Computed values

Within r2SCAN+D3(BJ), WMo2ReS8 (Cm) is found to have a minimum distance from Re to its nearest neighbors of 2.362 Å and a longest Re–X distance (X = first-shell neighbor) of 2.402 Å.